First-principles data

Ta(HBr)(NH₂)Br₃ adsorbed on (101̄1)-oriented ε-TaN terminated by nitrogen atoms by rev-vdW-DF2 => r(Ta–N) within the adsorbate 2.23 angstrom, r(N–H) within the adsorbate 1.03 angstrom